Computed values

NaRbCsSb [P-3m1, #164] by r2SCAN+rVV10 -> electron effective mass in the ab plane 0.17 m0, electron effective mass along c 0.24 m0
PrAs (praseodymium monoarsenide) [P4/mmm, #123] by r2SCAN+rVV10 -> zz component of the As electric-field-gradient tensor in its principal axis system 17.3 ×10²¹ V/m², η of the EFG at As 0.00, magnitude of e²qQ/h at the As site 130 MHz, highest nuclear quadrupole resonance frequency of arsenic 65.0 MHz
Ga3InPt4Sr2 [P-4m2, #115] by r2SCAN -> zz component of the Sr electric-field-gradient tensor in its principal axis system 2.05 ×10²¹ V/m², η of the EFG at Sr 0.03, magnitude of e²qQ/h at the Sr site 15.1 MHz, highest nuclear quadrupole resonance frequency of strontium 2.52 MHz, zz component of the In electric-field-gradient tensor in its principal axis system -2.33 ×10²¹ V/m², η of the EFG at In 0.00
Pt9Pd2Rh [P4/mmm, #123] by r2SCAN -> Rh-4d N(EF) per eV per Rh atom 1.75, Pd-4d N(EF) per eV per Pd atom 1.46, Pt-5d N(EF) per eV per Pt atom 1.42
Cd2K3RbH8 [P-3m1, #164] by r2SCAN -> mean Bader atomic volume of rubidium 30.4 Å3, mean Bader atomic volume of potassium 24.1 Å3, mean Bader atomic volume of cadmium 27.1 Å3, mean Bader atomic volume of hydrogen 15.1 Å3
Zn2Ba2I [R-3m, #166] by r2SCAN+rVV10 -> reflection dip wavelength λ_dip 440 nm, reflectivity at the dip 19 %
Mg6CaBa5 [Immm, #71] by r2SCAN -> zz component of the Ca electric-field-gradient tensor in its principal axis system 0.81 ×10²¹ V/m², η of the EFG at Ca 0.48, magnitude of e²qQ/h at the Ca site 0.803 MHz, highest nuclear quadrupole resonance frequency of calcium 0.168 MHz
InCsP2S7 [C2, #5] by HSE06 -> theoretical smallest direct band-gap energy Eg,dir 3.16 eV, theoretical band-gap energy (incl. SOC) 3.14 eV
TaK3I2Cl6 [C2/m, #12] by r2SCAN+rVV10 -> zz component of the Ta electric-field-gradient tensor in its principal axis system -7.89 ×10²¹ V/m², η of the EFG at Ta 0.43, magnitude of e²qQ/h at the Ta site 605 MHz, highest nuclear quadrupole resonance frequency of tantalum 127 MHz, zz component of the I electric-field-gradient tensor in its principal axis system 9.25 ×10²¹ V/m², η of the EFG at I 0.03
Sr2Pd3Ga [P63/mmc] by r2SCAN -> imaginary dielectric function ε2 (interband only) at 3 eV 12, imaginary dielectric function ε2 (interband only) at 5 eV 4.8
Pu2InKCl8 [P2/m, #10] by r2SCAN+rVV10 -> magnetic moment at the Pu site 4.79 Bohr magnetons
Au4ScSi2 [Cmmm, #65] by r2SCAN -> C44 33.2 GPa, C55 9.3 GPa, C66 31.1 GPa
BeTlF3 [Pnma, #62] by r2SCAN shifted to the HSE06 gap -> photon energy hν at the 1 per micron onset of direct absorption 5.82 eV, theoretical E_onset − Eg 0.06 eV, photon energy hν at the 10 per micron onset of direct absorption 5.97 eV, direct contribution to the absorption coefficient at 589 nm 0.00 per μm, theoretical maximum power conversion efficiency of a 0.5 μm thick solar cell from direct absorption 0.0 %
Ga5Cu [P2_1/m, #11] by r2SCAN -> CIELAB lightness L* 88, color coordinate a* -1, CIELAB b* -2, metric chroma C*ab 3
TiCl3 (titanium(III) chloride) [C2/c, #15] by r2SCAN+U+rVV10 -> titanium 3d occupation number per atom 2.4, centre of gravity of the occupied Ti 3d states with respect to the top of the valence band -2.57 eV, chlorine 3p occupation number per atom 5.4, centre of gravity of the occupied Cl 3p states with respect to the top of the valence band -3.26 eV
Al2Au3Cu3 [Immm, #71] by r2SCAN -> reflection dip wavelength λ_dip 440 nm, reflectivity at the dip 46 %
AgNi6La12 [Im-3, #204] by r2SCAN -> free-carrier plasma frequency 2.11 eV, rms electron group velocity at EF 2.22 ×10⁵ m/s, resistivity–mean free path product (ρλ) 26.9 ×10⁻¹⁶ Ω m²
NiCo2MnN [P4/mmm, #123] by r2SCAN -> zz component of the N electric-field-gradient tensor in its principal axis system 0.01 ×10²¹ V/m²
TlCs5Br6 [C2/m, #12] by r2SCAN+rVV10 -> mh* along [10−1] 3.1 m0, mh* along [101] 14 m0
TiMnCo2Rh2Al2 [P-4m2] by r2SCAN -> σ_abs/V for a small spherical nanoparticle in water at λ = 400–700 nm 8.9 μm²/μm³, σ_abs/V for a small spherical nanoparticle in water at λ = 700–1350 nm 3.5 μm²/μm³
Pd6Ca2GeB [R-3m, #166] by r2SCAN -> mean Bader atomic volume of calcium 13.8 Å3, mean Bader atomic volume of palladium 20.8 Å3, mean Bader atomic volume of germanium 17.1 Å3, mean Bader atomic volume of boron 6.2 Å3
AmKSe4 [P4/nbm, #125] by r2SCAN+rVV10 -> theoretical band-gap energy (incl. SOC) 0.00 eV
Sn2InTe4 [I-42d, #122] by r2SCAN+rVV10 -> tellurium 5s occupation number per atom 1.8, barycentre of the filled part of the Te 5s band referenced to the Fermi energy -11.13 eV, tellurium 5p occupation number per atom 4.3, barycentre of the filled part of the Te 5p band referenced to the Fermi energy -2.54 eV
TaCoLaBaO6 [Cm, #8] by r2SCAN+U -> hole eff. mass (26° from bc-plane normal) 3.5 m0, hole effective mass along [010] 4.0 m0, effective mass of holes at an angle of 9° to [10−1] 15 m0
Ga8Ir2Eu [Pbam, #55] by r2SCAN -> closest Ir–Ga contact distance 2.37 Å, nearest-neighbour spacing d(Ga–Ga) 2.59 Å, closest Eu–Ga contact distance 3.11 Å
ZnRhCaGe2 [I-4m2, #119] by r2SCAN -> formation energy -0.56 eV atom⁻¹
CrRbCs2Cl6 [Fm-3m, #225] by r2SCAN+U+rVV10 -> energy above the convex hull 11 meV/atom, ρ 3.28 g cm⁻³
Al6GaAg12 [R-3, #148] by r2SCAN -> free-carrier plasma energy without interband screening 5.89 eV, lowest principal unscreened plasma frequency 5.61 eV, lowest plasmon frequency 9.48 eV, negative of the ratio of the real to the imaginary part of the permittivity at 633 nm 0.99, solar absorptance at zero transmittance 23 %, T_lum (film thickness 10 nm) 24 %
Ba4Fe3O10 [Cmce] by r2SCAN+U -> electron effective mass along c 12 m0, me* along b 22 m0, a-axis electron effective mass 40 m0
CrMo6Nb [Amm2, #38] by r2SCAN -> C44 92.8 GPa, C55 90.6 GPa, C66 159 GPa
Fe2TlRbI8 [C2/m, #12] by r2SCAN+U+rVV10 shifted to the HSE06 gap -> long-wavelength refractive index 2.15, electronic contribution to the dielectric constant 4.64, n(589 nm) 2.55, static electronic birefringence 0.044, birefringence at 589 nm 0.110, photon energy hν at the 1 per micron onset of direct absorption 2.25 eV
ordered Nb3Sn0.75Ge0.25 [Pmmm, #47] by r2SCAN -> zz component of the Ge electric-field-gradient tensor in its principal axis system -2.28 ×10²¹ V/m², η of the EFG at Ge 0.26, magnitude of e²qQ/h at the Ge site 10.8 MHz, highest nuclear quadrupole resonance frequency of germanium 1.79 MHz